{"formula": "In4N3As", "sg": "P3m1", "case": "neutral In monovacancy (site 2 of 4), 32-atom host supercell, chemical potentials taken from the elemental phases", "xc": "rev-vdW-DF2", "remark": "doubtful", "formation energy E_f [eV]": 3.24}
{"formula": "Ni8PtY3", "sg": "Cm", "case": "neutral Y monovacancy (next to 12 Ni, 1 Pt and 3 Y), 36-atom host supercell, chemical potentials taken from the elemental phases", "xc": "PET-OMat-S (machine-learned potential)", "formation energy E_f [eV]": 2.62}
{"formula": "Pt3SeS3Te2", "sg": "P3m1", "case": "neutral S interstitial, 36-atom cell, from the pure elements", "xc": "DFT-r2SCAN", "remark": "doubtful: it includes the strain energy of another functional's geometry", "formation energy E_f [eV]": 1.64}
{"formula": "Rh5Ba2Ge4", "sg": "Fmmm", "case": "neutral Rh monovacancy (site 1 of 3), 33-atom host supercell, chemical potentials taken from the elemental phases", "xc": "PET-OMat-S (machine-learned potential)", "formation energy E_f [eV]": 1.60}
{"formula": "AlGa2PAs2", "sg": "P3m1", "case": "neutral As monovacancy (site 3 of 4), 48-atom host supercell, chemical potentials taken from the elemental phases", "xc": "PET-OMat-S (machine-learned potential)", "formation energy E_f [eV]": 3.59}
{"formula": "AlIn3P3Sb", "sg": "Cm", "case": "neutral P-on-Al antisite defect, 32-atom host supercell, chemical potentials taken from the elemental phases", "xc": "PET-MAD-S 1.6 (machine-learned potential)", "formation energy E_f [eV]": 2.31}
{"formula": "Hf3S5Te", "sg": "P31m", "case": "neutral Te monovacancy, 54-atom host supercell, chemical potentials taken from the elemental phases", "xc": "HSE06+D3(BJ)", "remark": "doubtful: it includes the strain energy of another functional's geometry", "formation energy E_f [eV]": 3.35}
{"formula": "Ta2Te3", "case": "neutral Ta monovacancy (11-fold site) in a sheet, 30-atom supercell, Ta-rich conditions", "xc": "MS-PBEl", "remark": "doubtful: it includes the strain energy of another functional's geometry", "formation energy E_f [eV]": 1.39}
{"formula": "Ti4Pt4Ge3Si", "sg": "R3m", "case": "neutral Pt vacancy (site 3 of 4), 36-atom cell, from the pure elements", "xc": "SG4", "remark": "doubtful: it includes the strain energy of another functional's geometry", "formation energy E_f [eV]": 3.55}
{"formula": "ZnSc4MgO8", "sg": "R3m", "case": "neutral O monovacancy (next to 3 Sc and 1 Zn), 28-atom host supercell, chemical potentials taken from the elemental phases", "xc": "r2SCAN+D3(BJ)-ATM", "formation energy E_f [eV]": 6.34}
{"formula": "Hf2InSc3N6", "sg": "Pm", "case": "neutral Sc-on-Hf antisite defect (site 1 of 2), 24-atom host supercell, chemical potentials taken from the elemental phases", "xc": "PET-MAD-S 1.6 (machine-learned potential)", "formation energy E_f [eV]": -0.84}
{"formula": "AlAuS2", "sg": "P2/c", "case": "neutral S monovacancy, 32-atom host supercell, chemical potentials taken from the elemental phases", "xc": "DFT-HSE06", "remark": "doubtful: it includes the strain energy of another functional's geometry", "formation energy E_f [eV]": 1.79}
{"formula": "Sr2GeTe4", "sg": "Ama2", "case": "neutral Te monovacancy (site 1 of 3), 28-atom host supercell, chemical potentials taken from the elemental phases", "xc": "DFT-HSE06", "formation energy E_f [eV]": 1.37}
{"formula": "Y3Sc2In2N7", "sg": "Imm2", "case": "neutral Y vacancy (site 3 of 3), 28-atom cell, from the pure elements", "xc": "DFT-PBEsol", "remark": "doubtful", "formation energy E_f [eV]": 8.91}
{"formula": "SnCa2S4", "sg": "Ama2", "case": "neutral Sn-on-Ca antisite defect (8-fold site), 28-atom host supercell, chemical potentials taken from the elemental phases", "xc": "vdW-DF3-opt2", "remark": "doubtful: it includes the strain energy of another functional's geometry", "formation energy E_f [eV]": 3.65}
{"formula": "B6P5As", "sg": "Cm", "case": "neutral P monovacancy (site 1 of 5), 24-atom host supercell, chemical potentials taken from the elemental phases", "xc": "DFT-HSE06", "remark": "doubtful: it includes the strain energy of another functional's geometry", "formation energy E_f [eV]": 4.85}
{"formula": "InKH", "sg": "R-3m", "case": "neutral interstitial Kr, 24-atom host supercell, chemical potentials taken from the elemental phases", "xc": "MACE-MPA-0 (machine-learned potential)", "formation energy E_f [eV]": -0.73}
{"formula": "Mg2RhBiO6", "sg": "R3", "case": "neutral Mg interstitial, 40-atom cell, from the pure elements", "xc": "DFT-HSE06", "remark": "doubtful: it includes the strain energy of another functional's geometry", "formation energy E_f [eV]": -2.33}
{"formula": "AuRbC2", "sg": "P4/mmm", "case": "neutral Rb self-interstitial, 32-atom host supercell, chemical potentials taken from the elemental phases", "xc": "DFT-HSE06", "remark": "doubtful: it includes the strain energy of another functional's geometry", "formation energy E_f [eV]": 0.51}
{"formula": "HgNaKTe2", "sg": "I-4m2", "case": "neutral Hg-on-Te antisite defect, 25-atom host supercell, chemical potentials taken from the elemental phases", "xc": "MACE-MPA-0 (machine-learned potential)", "formation energy E_f [eV]": 0.91}
{"formula": "Fe4Ti3Zr", "sg": "P4/mmm", "case": "neutral Zr-on-Fe antisite defect, 32-atom host supercell, chemical potentials taken from the elemental phases", "xc": "DFT-HSE06", "remark": "doubtful: it includes the strain energy of another functional's geometry", "formation energy E_f [eV]": 3.40}
{"formula": "Ga9Ag3Sr", "sg": "P-1", "case": "neutral Ga monovacancy (site 4 of 5), 26-atom host supercell, chemical potentials taken from the elemental phases", "xc": "SevenNet-l3i5 (machine-learned potential)", "remark": "doubtful: a label or description may not fit the structure that was computed", "formation energy E_f [eV]": -0.20}
{"formula": "Cd5Hg2ZnS8", "sg": "Cm", "case": "neutral Cd vacancy (site 3 of 5), 48-atom cell, from the pure elements", "xc": "r2SCAN+D3(BJ)", "remark": "doubtful: it includes the strain energy of another functional's geometry", "formation energy E_f [eV]": 4.46}
{"formula": "IrCo3Al4", "sg": "P4/mmm", "case": "neutral Co-on-Ir antisite, 32-atom cell, from the pure elements", "xc": "DFT-PBEsol", "formation energy E_f [eV]": 0.70}